Calculated properties

β-SiC, Sc substitutional on Si, ground-state structure at each charge state q / DFT-HSE06 (remark: the spin is unsure; not checked against measurements) / (0/+) thermodynamic transition level above the valence band edge 0.05 eV / pressure coefficient of the (+1/0) transition level relative to the valence band maximum 1 meV/GPa / pressure coefficient of the (+1/0) transition level relative to the conduction band, as depth below the CBM -4 meV/GPa
(0001) surface of β-Si3N4 bearing 6.0 NH2 and 6.0 NH per square nanometer, band of the symmetric N-H stretch of weakly hydrogen-bonded NH2 bonded to Si (5 modes per cell) at the reacting site before the step N-MoF5* + NH3 → N-MoF4(NH2)* + HF (earlier: MoF6 binds at N-H and loses F as HF; one surface proton had also moved), A_cell = 1.5 nm² / rev-vdW-DF2 (remark: such values missed their lab check in r2SCAN+rVV10) / mean harmonic wavenumber weighted by IR intensity 3410 cm^-1
metal-insulator-metal stack of monoclinic (010) HfO2 with (001) TiN electrodes and an additional oxygen dose of 7.5 × 10¹⁴ atoms/cm², added F atom (bonded to 3 Ti at 2.04 to 2.47 Å and 1 Hf at 2.69 Å; 0.6 Å outside the electrode's outer plane) at interstitial F (0.6 Å outside the electrode's outer plane) in a stack / DFT-r2SCAN (remark: one small model of the interface; includes a wider rearrangement of the stack; atoms move off their sites) / q_Bader(F) in the ground state -0.80 e
monolayer ZrSSe on monolayer SnS2, S-Zr-Se from the bottom, in AbC BcA stacking, bottom-up stacking notation, uppercase anions, strained into a commensurate 1×1 cell / optB86b-vdW (remark: not checked against measurements; sensitive to the choice of valence shells) / interlayer sliding energy measured from the AbC AbC registry 19.75 meV per unit cell / interlayer gap Δz between the interfacial atomic planes 3.035 Å
splitting of surface-bound WF6 into adsorbed WF5 and one fluorine adatom on the silicon-terminated (112) face of tetragonal WSi2 precovered with 18.5 tungsten atoms per square nanometer, lateral cell area: 1.24 nm² / harmonic transition-state theory on optB88-vdW//rev-vdW-DF2 (remark: the same calculation in rev-vdW-DF2 missed its lab check on clean surfaces' barriers; the layer is metastable; only an estimate, as no saddle converged; may be too fast, as any rise to the separated fragments isn't counted) / log10 of the reaction probability per gas-surface collision at 300 °C 0.0
Rh_i in amorphous CaMgSi2O6, q = +3, ensemble mean over amorphous models, lowest-energy site in each / DFT-r2SCAN (remark: a learned potential made the glass) / Bader charge on the Rh atom 1.32 e / total spin moment M_tot 0.0 μB
normal Hf-O bond near the interface of a-HfO2 on a-SiO2, 0.9 Å into the amorphous HfO2 from interface 2, total charge 0, reaction: Hf-O + H2 → Hf-H + H-O / DFT-r2SCAN (remark: one path at one site in one model; the bonds that change differ from those named; only H's modes are counted, with one too many at the saddle; not checked against measurements) / ΔZPE of the forward barrier for H 0.043 eV / zero-point energy correction to the forward activation energy, with deuterium 0.030 eV / ΔZPE‡_rev (H) -0.097 eV / ΔE_ZPE,rev (D) -0.069 eV / zero-point energy of the products minus that of the reactants, with hydrogen 0.140 eV / zero-point vibrational energy (ZPVE) correction to the energy of reaction, deuterium case 0.099 eV
c-BN, B self-interstitial, μ_tot(q = +2) = 1 μB, μ_tot(q = +1) = 0 μB / DFT-r2SCAN (remark: one charge is never the lowest (negative U); such values missed their lab check) / lattice relaxation energy in charge state +2, starting from the relaxed structure of charge state +1 1.13 eV / lattice relaxation energy in charge state +1, starting from the relaxed structure of charge state +2 2.59 eV
Co(iPr-dad)2 adsorbed on Co/Si-terminated CoSi2(110), iPr-dad: 1,4-diisopropyl-1,4-diazabutadiene / RPBE//rev-vdW-DF2 (remark: the same calculation in rev-vdW-DF2 missed its lab check) / chemisorption or physisorption energy (negative if bound) 0.46 eV / ΔE_f [Co(s), CH4(g), NH3(g), H2(g) reference] 20.08 eV
beta-Ga2O3 (space group C2/m, no. 12), N substitutional on O, charge +1, at a 3-fold site of O, Cs symmetry, atom: the defect's N, with 1 O and 3 Ga as neighbours / RPBE at r²SCAN's lattice / largest wavenumber from the one-atom partial Hessian (rest of the lattice frozen) 643 cm^-1
W (space group Pm-3n, no. 223), Zn diffusing by the vacancy mechanism, substituting for W, as a complex with a vacant W site / DFT-r2SCAN / Bader charge on Zn at the saddle point -0.15 e / local magnetic moment on Zn in the transition state 0 μB / V_rel (saddle point) -8.5 Å³ / d_min(Zn-W) at the TS 2.54 Å
bare wurtzite ZnO(10-10), etch step NF3(g) → F (on 1 Zn) + F (on 2 Zn) + NF (on 1 O), with the surface's Zn-O formed, and Zn-O parted (NF3 breaking its N-F bond), 1.34 nm² cell / r²SCAN+rVV10 (remark: charges from the smooth valence density) / transition-state Bader charge summed over all atoms of the incoming gas -0.16 e / net charge of the gas-derived atoms from Bader analysis of the adsorbed product state -0.86 e
ligand-exchange reaction (cod)PtH(CH3) + SiH4 → (cod)PtH2 + SiH3CH3 in the gas phase, cod: 1,5-cyclooctadiene / r²SCAN-D4//ωB97X-D3(BJ) (remark: not checked against measurements) / H(TS) − ΣH(isolated starting reactants) at 298 K for step 2 of 2 on the singlet path 76.3 kJ/mol
amorphous mixed oxide of indium, gallium and zinc in the atomic proportions 5:1:6, Zn atom (bonded to 4 O; 3.67 Å from the defect) at an O vacancy holding one H (charge +1; as H on metal; the missing O was bonded to 2 In and 1 Ga; nearest metals Ga at 1.8 Å, In at 2.5 Å, In at 2.5 Å, Zn at 3.2 Å and In at 3.6 Å) / DFT-r2SCAN (remark: such values missed their lab check; a learned potential made the glass) / QCC C_Q for Zn-67 19.2 MHz / electric field gradient asymmetry parameter 0.48
interstitially incorporated O close to where the SiO2 film meets the 4H-SiC(11-20) substrate, within amorphous SiO2, 0.6 Å off interface 1, attached to 2 Si in charge state q = +2, to 2 Si in charge state q = -2 / HISS (remark: one site in one model; its rebonding leaves an atom further out short of a bond; the defect moves or rebonds away from this site; not converged with the cell's size; its depth differs with its charge; the same calculation in HSE06 missed its lab check) / 0/-2 trap level above the valence band edge of 4H-SiC 2.83 eV
TaN (space group P-6m2, no. 187), Pt solute, element-rich limits at μ_i = μ_i(pure element) or where a vacancy formation energy reaches zero, other compounds neglected / DFT-r2SCAN (remark: not checked against measurements; this route is in doubt) / activation energy for interstitial diffusion at equilibrium under Ta-rich conditions, referenced to the most stable site 10.22 eV / activation energy for interstitial diffusion at equilibrium under N-rich conditions, referenced to the most stable site 12.88 eV
Al,V-codoped polar orthorhombic HfO2 (Pca2₁) with 6.25% Al and 6.25% V on the cation sites, cell relaxed to zero stress, single Hf28Al2V2O64 SQS, all units switched together through Pbcm, oxygen penetrating the cation planes / DFT (LDA) (remark: not checked against measurements) / ΔE_sw (switching barrier) 129.8 meV per formula unit / energy of the polarization-reversed state with respect to the starting state, for a fixed dopant arrangement -2.4 meV per formula unit / P_sp (half the switching charge along c) 84.3 μC/cm2
breaking of the Si-O bond in a cluster model of SiO2, Si(OH)2F-OSi(OH)3, on reaction with HF in the aqueous phase, etchant at 1 mol/L, no additional explicit waters, associative path other than the lowest found / r²SCAN-D4/SMD//B3LYP-D4 (remark: this method missed its lab check) / overall free-energy barrier ΔG‡ (25 °C, largest climb from the reactants or any earlier minimum) 96.8 kJ/mol
Y_Cu substitutional defect in amorphous Cu50Ta50, averaged over the different sites / DFT-r2SCAN (remark: a learned potential made the glass) / Bader charge on the Y atom 1.31 e / Bader volume of Y 14.2 Å³ / atomic magnetic moment of Y 0 μB / nearest-neighbor distance of Y 2.59 Å
silicon–silicon bond cleavage of SiH3–SiH3 by water in aqueous solution, modelling silicon, in water alone, 1 additional explicit solvent water, direct route with no adduct / DLPNO-CCSD(T)/CBS//B3LYP-D4 plus ωB97M-V/SMD solvation (remark: this method missed its lab check; the change with temperature is unreliable) / log10 k (Eyring, per bond, k in s⁻¹, 80 °C, pure water) -12.9 / log10 k (Eyring, per bond, k in s⁻¹, 160 °C, pure water) -9.2
the reaction CH2CHCCH* → CHCHCCH* + H* on Al-terminated NiAl(100) / optB88-vdW//rev-vdW-DF2 (remark: not checked against measurements) / energy change of the surface reaction, each species adsorbed on its own -0.01 eV
α-Al2O3 (space group R-3c), C on O's site next to interstitial H, net spin 0 μB at charge +3 and 1 μB at charge +2, in a metastable form at charge +2 / DFT-HSE06 (remark: it has rearranged away from the named sites; one charge is never the lowest (negative U); such values missed their lab check) / lattice relaxation energy in charge state +3, starting from the relaxed structure of charge state +2 3.05 eV / lattice relaxation energy in charge state +2, starting from the relaxed structure of charge state +3 4.10 eV
[Cr(C2H8N2)(OH)(H2O)3]²⁺(aq), octahedral, quartet, ligand bound by 2 amine N; ligand, in any protonation state: ethylenediamine / ωB97M-V/SMD//B3LYP-D4 with no outer waters / highest occupied MO energy -10.053 eV / lowest unoccupied molecular orbital (LUMO) energy (state may be diffuse) 0.409 eV / continuum-model energy of solvation -902.4 kJ/mol / dipole moment relative to the centre of mass 9.40 D
Os2Al3 (space group I4/mmm, no. 139), freestanding 1.76 nm (110) film, thickness of 8 atomic planes / DFT-r2SCAN (remark: not checked against measurements) / E − E_bulk per atom at 0 K 0.230 eV atom⁻¹ / (E − E_bulk)/A at 0 K (A the nominal surface area) 2.37 J/m^2
NbAl3 (space group I4/mmm), D022 structure, in uniaxial strain normal to (001), lateral lattice held / DFT-r2SCAN / small-strain longitudinal modulus 293 GPa
cubic Sc2O3, vacancy-assisted diffusion of substitutional In on Sc sites, path: the lowest for long-range travel, charge -3 / DFT-HSE06 (remark: a rival form or path lies close; not checked against measurements) / lowest principal value of the migration dipole tensor, P_saddle − ⟨P_ground⟩ with the ground state averaged over its orientations (positive when it dilates the lattice) -8.4 eV / intermediate principal value of the saddle-point elastic dipole tensor relative to the orientation-averaged ground state (positive = expansive) 2.2 eV / largest principal value of the saddle-point elastic dipole tensor relative to the orientationally averaged ground-state dipole tensor (positive for lattice expansion) 5.5 eV
cuprite Cu2O, Na substitutional on Cu neighboring a Na substitutional on Cu, defect charge of 0 / DFT-r2SCAN / Bader charge of one Cu atom 3.6 Å from the defect center 0.52 e / Bader charge of one Cu atom 3.7 Å from the defect center 0.53 e / Bader charge of one Cu atom 3.8 Å from the defect center 0.53 e / average Bader charge of 2 O atoms 4.1 Å from the defect center -1.13 e / Bader charge of one Cu atom 4.7 Å from the defect center 0.45 e / average Bader charge of 2 Cu atoms 5.8 Å from the defect center 0.55 e
Si on Ga's site with added H near the interface of Al2O3 on GaN(0001), 6.1 Å into the GaN from interface 1, the Ga face, (0001), of GaN against Al2O3 / HISS (remark: one site in one model; the passivant doesn't stay bonded at the defect; the same calculation in HSE06 missed its lab check) / +2/0 CTL relative to the GaN VBM 2.86 eV
TiSi2 (space group Fddd, no. 70), interstitial Nb diffusion, axes labelled in order of increasing length, a to c / DFT-r2SCAN (remark: not checked against measurements) / energy cost of the true interstitial over the most stable form, where it replaces a host atom on its site 0.44 eV
aqueous hydrolysis of Si(OH)3-OH at the Si–O linkage, microsolvated with 1 extra H2O, in neat H2O, associative (via adduct) / PBE0-D3(BJ)/SMD//B3LYP-D4 (remark: this method missed its lab check) / Gibbs free energy of the reactant complex relative to the separated reactants at 25 °C 8.5 kJ/mol / relative Gibbs energy of TS1 (Si-O formation, 25 °C, separated reactants taken as zero) 68.0 kJ/mol / Gibbs energy of the addition intermediate at 25 °C measured from the isolated reactants 63.5 kJ/mol / ΔG‡ of TS2 (Si–O scission with 2 H transfers, 25 °C) measured from the separated reactants 101.8 kJ/mol / free energy of the product complex with respect to the isolated reactants at 25 °C 8.7 kJ/mol
initially bare GaN(10-10), after adsorbing 4.1 Cl per nm², reaction Cl(g) → Cl(surface), 0.99 nm² cell / RPBE//r²SCAN+rVV10 (remark: not checked against measurements) / mean differential reaction energy over the range from zero to this coverage -2.39 eV
Si,Ce-codoped polar orthorhombic ZrO2 (Pca2₁) with 3.12% Si and 3.12% Ce on the cation sites, 0 GPa, Zr30SiCeO64 quasirandom supercell, single configuration, single domain, 1-axis on the long axis, 3-axis on the polarization vector as defined from cubic fluorite / DFT-r2SCAN (remark: not checked against measurements) / elastic stiffness C11 301 GPa / elastic stiffness C22 366 GPa / elastic stiffness C33 373 GPa / elastic stiffness C23 125 GPa / elastic stiffness C13 93 GPa / elastic stiffness C12 115 GPa